LAK predicts that orthorhombic ruthenium diboride (relaxed using the r2SCAN functional, a the shortest axis and b the longest) has a specific Sharvin conductance, (001) plane of 0.305 ×10¹⁵ S/m², a specific Sharvin conductance, (100) plane of 0.311 ×10¹⁵ S/m², a specific Sharvin conductance, (010) plane of 0.485 ×10¹⁵ S/m², a specific Sharvin conductance, (110) plane of 0.348 ×10¹⁵ S/m², a specific Sharvin conductance, (101) plane of 0.325 ×10¹⁵ S/m² and a specific Sharvin conductance, (011) plane of 0.406 ×10¹⁵ S/m².
PBEsol predicts that TaRhP in Pnma (crystal structure from r2SCAN, cell edges b, a, c in order of increasing length) has a specific Sharvin conductance, (111) plane of 0.488 ×10¹⁵ S/m².
r2SCAN gives Cu$_2$As in P4/nmm (r²SCAN geometry) a specific Sharvin conductance, (001) plane of 0.612 ×10¹⁵ S/m², a specific Sharvin conductance, (100) plane of 0.776 ×10¹⁵ S/m², a specific Sharvin conductance, (110) plane of 0.772 ×10¹⁵ S/m², a specific Sharvin conductance, (101) plane of 0.723 ×10¹⁵ S/m² and a specific Sharvin conductance, (111) plane of 0.746 ×10¹⁵ S/m².
RPBE predicts that CrB-type tantalum monoboride (remark: not checked against measurements) has a specific Sharvin conductance, (001) plane of 0.557 ×10¹⁵ S/m², a specific Sharvin conductance, (100) plane of 0.443 ×10¹⁵ S/m², a specific Sharvin conductance, (010) plane of 0.551 ×10¹⁵ S/m², a specific Sharvin conductance, (110) plane of 0.460 ×10¹⁵ S/m², a specific Sharvin conductance, (101) plane of 0.485 ×10¹⁵ S/m² and a specific Sharvin conductance, (011) plane of 0.558 ×10¹⁵ S/m².
r2SCAN predicts that rubidium-intercalated graphite (RbC$_8$) (r2SCAN-relaxed structure, a < b < c) has a specific Sharvin conductance, (001) plane of 0.0752 ×10¹⁵ S/m², a specific Sharvin conductance, (100) plane of 0.431 ×10¹⁵ S/m², a specific Sharvin conductance, (010) plane of 0.412 ×10¹⁵ S/m², a specific Sharvin conductance, (110) plane of 0.413 ×10¹⁵ S/m², a specific Sharvin conductance, (101) plane of 0.422 ×10¹⁵ S/m² and a specific Sharvin conductance, (011) plane of 0.387 ×10¹⁵ S/m².
LAK gives Ni$_2$Zn$_3$Si in Fd$\bar{3}$m (r²SCAN geometry) a specific Sharvin conductance, (001) plane of 0.570 ×10¹⁵ S/m², a specific Sharvin conductance, (110) plane of 0.575 ×10¹⁵ S/m² and a specific Sharvin conductance, (111) plane of 0.571 ×10¹⁵ S/m².
PBEsol gives Ta$_2$OsB$_2$ in P4/mnc (r²SCAN geometry) a specific Sharvin conductance, (001) plane of 0.423 ×10¹⁵ S/m², a specific Sharvin conductance, (100) plane of 0.421 ×10¹⁵ S/m², a specific Sharvin conductance, (110) plane of 0.413 ×10¹⁵ S/m², a specific Sharvin conductance, (101) plane of 0.430 ×10¹⁵ S/m² and a specific Sharvin conductance, (111) plane of 0.429 ×10¹⁵ S/m².
HSE06 gives La$_2$Au in Pnma (crystal structure from r2SCAN, cell edges b, a, c in order of increasing length) a specific Sharvin conductance, (001) plane of 0.242 ×10¹⁵ S/m², a specific Sharvin conductance, (100) plane of 0.381 ×10¹⁵ S/m², a specific Sharvin conductance, (010) plane of 0.404 ×10¹⁵ S/m², a specific Sharvin conductance, (110) plane of 0.415 ×10¹⁵ S/m², a specific Sharvin conductance, (101) plane of 0.344 ×10¹⁵ S/m² and a specific Sharvin conductance, (011) plane of 0.386 ×10¹⁵ S/m².